diamond (C), germanium-carbon pair (Ge_C–Cᵢ), charge -1, spin 1/2, about Cs symmetry, nucleus: C with 4 C at 1.38 to 1.55 Å, 1.38 Å from the atom with the most spin | r2SCAN on HSE06 geometries (remark: in a test radical the isotropic part was over 25% off the all-electron value) | isotropic ¹³C hyperfine coupling constant -24.1 MHz | anisotropic ¹³C HFC A_aniso (A∥ = A_iso + 2A_aniso) -1.60 MHz
amorphous In-Ga-Zn oxide (In:Ga:Zn = 1:3:2), O atom (bonded to 2 Ga and 1 Zn at 1.81 to 1.93 Å), defect-free, quenched sample 6 | r2SCAN with semicore states (remark: such values missed their lab check; a learned potential made the glass) | NQCC C_Q for ¹⁷O 5.02 MHz
HfZrO4 [Pc], Mg on Hf's site next to Y on Zr's site, polar orthorhombic phase, Hf and Zr in alternate (001) planes, charge -1, atom: Mg with 6 O at 1.99 to 2.22 Å, part of the defect | r2SCAN | ground-state Bader charge of Mg 1.70 e
amorphous In-Ga oxide (In:Ga = 2:1), O atom (bonded to 4 In; 2.65 Å from the defect) at interstitial H (charge -1; as H on metal; nearest metals In at 1.8 Å, In at 1.9 Å, In at 2.9 Å, In at 3.0 Å and Ga at 3.7 Å) | r2SCAN (remark: such values missed their lab check; a learned potential made the glass; usually not the lowest form at this charge) | NQCC C_Q for ¹⁷O -2.08 MHz | EFG asymmetry parameter η 0.34
shorted metal-ferroelectric-metal structure of Pca2_1 Hf₀.₅Zr₀.₅O₂(001) with W(110) as top and bottom electrodes, 8 cation planes thick, ordered alloy, bcc W strained to fit the film, abrupt single-domain model, polarization counted from cubic fluorite, with Al in place of all the outermost cations and 1/2 O removed for each outermost cation at its top interface, polarized away from the top interface | PBEsol on r2SCAN+rVV10 geometries (remark: not checked against measurements) | n-type Schottky barrier shift at the top interface with respect to the stoichiometric case 0.85 eV
MgO [Fm-3m], F on O's site next to a vacancy of Mg, charge +2, spin 3/2, about C2v symmetry, nucleus: Mg with 6 O at 2.00 to 2.25 Å, 2.25 Å from the atom with the most spin, mean of 2 alike | PBEsol on HSE06 geometries (remark: HSE06, which gave the structure, may spread the hole too far) | e²qQ/h for ²⁵Mg 2.61 MHz | Voronoi atomic spin population ρ 0.005 electrons
one Ga atom on a free-standing 1H-MoTe₂ sheet with an O impurity on one Te site of the upper surface, at the transition state for passing through | r2SCAN+rVV10 | height above the mid-plane of the sheet -2.42 Å | QTAIM charge of Ga 0.34 e | Hirshfeld moment on Ga 0.03 μB | total magnetic moment 1 μB | d_min(Ga–Te) 2.50 Å | d_min(Ga–Mo) 2.74 Å
hydroxylated α-Al2O3(0001), with 15.3 bridging OH per nm², N atom (in a molecule with no bond to the surface; bonded to N and C) of intact adsorbed benzotriazole, coverage 0.73 per nm² | r2SCAN on r2SCAN+rVV10 geometries | ground-state Bader charge of N -0.61 e | N Bader charge (core-hole state, incl. hole charge) -0.72 e | core-hole-induced increase in the adsorbate's Bader electron count (overestimates CT) 0.10
ligand-elimination step RhCl* + H* → Rh* + HCl* on Rh(100) | optB88-vdW//rev-vdW-DF2 (remark: the same calculation in rev-vdW-DF2 missed its lab check; freeing the products takes more than this barrier; no saddle, and the path may rise further; a reactant or product has no intact minimum) | maximum energy along the proposed reaction path, relative to the separately adsorbed reactants 1.48 eV
amorphous oxide with a metal composition of In:Ga:Zn = 3:2:1, mean spectrum of 8 random O atoms, defect-free, quenched sample 4, 1 eV broadening, energy scale calibrated to ZnO's measured peak | r2SCAN with half a core hole (remark: such values missed their lab check; a learned potential made the glass) | O K-edge absorption onset at a cross section of 0.25 Mb 531.90 eV | O K-edge XAS intensity-weighted average energy (IWAE, 528–548 eV) 538.79 eV | X-ray absorption peak energy E_p (O K edge, 1st of 2 peaks) 534.5 eV | position of the 2nd of 2 oxygen K-edge absorption peaks 536.4 eV
Ti atom dissolved interstitially in amorphous Al₃O₃N, charge 0, mean over cells' lowest sites | r2SCAN (remark: a learned potential made the glass) | QTAIM charge of Ti 1.29 e | total magnetic moment 2 μB
W on Hf's site beside a vacancy of S in free-standing monolayer 1T-HfS2 | dielectric-dependent range-separated hybrid r2SCAN (remark: such values missed their lab check) | (2+/1+) defect level above the top of the valence band 1.20 eV | (2+/1+) defect level below the bottom of the conduction band 1.85 eV | position of the +2/+1 defect transition level relative to E_vac -6.29 eV | (1+/0) defect level above the top of the valence band 2.17 eV | donor ionization energy (1+/0) 0.88 eV | position of the +1/0 defect transition level relative to E_vac -5.32 eV
metathesis reaction MoO₂Cl₂ + GeH₄ → MoH(O)₂Cl + GeH₃Cl in the gas phase | PW6B95-D3(BJ)//ωB97X-D3(BJ) (remark: not checked against measurements) | enthalpic barrier at 298 K from infinitely separated reactants along the singlet reaction path 115.2 kJ/mol
α-GaN, phosphorus-gallium pair (P_N–Gaᵢ), net spin 0 μB at charge +3 and 1 μB at charge +2, in a metastable form at charge +2 | HISS (remark: one charge is never the lowest (negative U); such values missed their lab check) | vertical PL energy, conduction band electron captured by the defect at q = +3 0.71 eV | vertical optical transition energy for electron ionization at q = +2 2.21 eV | vertical luminescence energy for valence-band hole capture, initial defect charge +2 1.85 eV | E_opt (vertical), hole photoionization to the valence band from charge +3 3.35 eV
substitutional defect Cl_Se in an unsupported InSe sheet one monolayer thick | HSE06 (remark: such values missed their lab check) | (1+/1-) defect level above the top of the valence band 1.90 eV | (1+/1-) defect level below the bottom of the conduction band 0.36 eV | position of the +1/-1 defect transition level relative to E_vac -4.53 eV
CH₂CH(O)CCH* + O* -> CHCCH(CH)O* + OH* on Ir (100) | optB88-vdW//rev-vdW-DF2 (remark: not checked against measurements) | reaction energy with each species adsorbed separately -0.15 eV
aqueous cleavage of the Si-Ge bond of SiH2-Ge on an edge of a ten-atom cage cut from silicon and capped with H, as on a (100) face, with Si elsewhere (a cluster model of SiGe) by F⁻, 3 further explicit waters, etchant at 1 mol/L, associative path | ωB97M-V/SMD//B3LYP-D4 (remark: this method missed its lab check; no saddle was found, so a constrained structure stands in for it) | Gibbs energy at 25 °C of the second transition state, where the silicon–germanium bond breaks, referenced to infinitely separated reactants 60.6 kJ/mol
elementary step CHCCHC* → CCHCC* + H* at the Al/Ru-terminated (110) surface of RuAl | RPBE//rev-vdW-DF2 | reaction barrier measured from the adsorbed reactant 0.85 eV
low-cristobalite SiO₂(101) (single-silanol coverage: 4.9 nm⁻²), band of the symmetric C-H stretch of CH3 bonded to Al (3 modes per cell) at the reacting site after the step O-SiMe3* + [AlMe2(OiPr)]2 → O-Al2Me3(OiPr)2* + SiMe4 (earlier: SiMe3(NMe2) binds at O-H and loses NMe2 as HNMe2), 1.6 nm² cell | r2SCAN+rVV10 (remark: not checked against measurements; the product may have lower forms) | infrared intensity per cell for polarization perpendicular to the surface 9.9 km/mol
Mo₂C [No. 60], nitrogen diffusing interstitially, at rest N takes a site of C and pushes that atom out, at the highest saddle for diffusion along [001], N next to 4 Mo | r2SCAN | d_min(N-Mo) 1.89 Å | distance from N to the nearest ideal Mo lattice site 1.48 Å | N jump distance 1.60 Å
polar orthorhombic HfO₂ [No. 29], aluminum-nitrogen pair (AlHf–NO), charge +3, spin 1/2, on the O site with 3 Hf at a mean 2.10 Å, about C1 symmetry, nucleus: Hf with 7 O at 2.06 to 2.29 Å, 3.08 Å from the atom with the most spin | HSE06 (remark: the electron may be partly the host's own; the isotropic part lacks core polarization) | ¹⁷⁷Hf Fermi contact hyperfine interaction 20.4 MHz | axial part (A∥ − A_iso)/2 of the ¹⁷⁷Hf hyperfine tensor 2.83 MHz
amorphous indium gallium oxide with an atomic In:Ga ratio of 1:2, O atom (bonded to 1 In and 2 Ga at 1.85 to 2.10 Å) (the lower in coupling of 2 such), defect-free, quenched sample 8 | r2SCAN with semicore states (remark: such values missed their lab check; a learned potential made the glass) | NQCC C_Q for ¹⁷O 4.53 MHz
(011̄2) GaF₃ at the fivefold site, reaction Ga(tfac)3* → Ga vacancy + Ga(tfac)3(g) (tfac = trifluoroacetylacetonate) at a top Ga atom (originally bonded to 5 F), 2.01 nm² cell | HSE06-D3(BJ)//r2SCAN+rVV10 (remark: not checked against measurements; a state may be metastable) | energy required for desorption of the etch product 2.22 eV
boron occupying interstitial sites at the (110) twin boundary of MnP-structured NiSi, 1.47 solute atoms per nm² | r2SCAN | boron solute charge by Bader partitioning -1.61 e | expansion normal to the boundary relative to the clean boundary 0.10 Å